{"compound": "one Ca atom on free-standing graphene with a divacancy whose 4 rim atoms are replaced by O", "system": "at the transition state for passing through", "method": "r²SCAN+rVV10", "distance from the sheet's mid-plane [Å]": 1.12, "Bader partial charge of calcium [e]": 1.62, "nearest-neighbour Ca–O distance [Å]": 2.11, "nearest-neighbour Ca–C distance [Å]": 2.71, "E_def of the sheet [eV]": 2.12}
{"compound": "single Zn atom on freestanding monolayer 1H-MoS2 with a V_Mo defect", "system": "where it lands", "method": "r²SCAN+rVV10", "remark": "this method missed its lab check", "distance from the sheet's mid-plane [Å]": 0.01}
{"compound": "Sn/1H-WSe2 free-standing monolayer with one Se2 double vacancy, both Se atoms of a column removed (one Sn atom)", "system": "at the transition state for passing through", "method": "r²SCAN+rVV10", "distance from the sheet's mid-plane [Å]": 1.18, "Bader partial charge of tin [e]": 0.01, "Hirshfeld magnetic moment of Sn [μB]": 0.00, "total spin magnetic moment [μB]": 0, "nearest-neighbour Sn–W distance [Å]": 2.61, "E_def of the sheet [eV]": 5.20}
{"compound": "one Pd atom on free-standing graphene with a divacancy whose 4 rim atoms are alternately substituted by N and O", "system": "at the transition state for passing through", "method": "r²SCAN+rVV10", "distance from the sheet's mid-plane [Å]": 1.15, "Bader partial charge of palladium [e]": 0.58, "nearest-neighbour Pd–N distance [Å]": 2.05, "E_def of the sheet [eV]": 0.34}
{"compound": "Cs (single atom) / free-standing pristine 1L 1T-TiS2", "system": "at the transition state for passing through", "method": "r²SCAN+rVV10", "distance from the sheet's mid-plane [Å]": 0.20, "Bader partial charge of cesium [e]": 0.71, "Hirshfeld magnetic moment of Cs [μB]": 0.01, "total spin magnetic moment [μB]": 1, "nearest-neighbour Cs–Ti distance [Å]": 2.78, "nearest-neighbour Cs–S distance [Å]": 2.83}
{"compound": "one Sn atom on free-standing monolayer 1H-TaS2 with one Ta vacancy", "system": "where it lands", "method": "rev-vdW-DF2", "remark": "the same calculation in r2SCAN+rVV10 missed its lab check", "distance from the sheet's mid-plane [Å]": 2.80}
{"compound": "one Nb atom on substrate-free graphene with a hexagonal six-atom vacancy whose 6 undercoordinated edge atoms are exchanged for O", "system": "where it lands", "method": "r²SCAN+rVV10", "remark": "this method missed its lab check", "distance from the sheet's mid-plane [Å]": 0.00}
{"compound": "one Mo adatom on freestanding intact graphene with the in-plane lattice expanded by 2% biaxially", "system": "where it lands", "method": "r²SCAN+rVV10", "remark": "this method missed its lab check", "distance from the sheet's mid-plane [Å]": 2.49}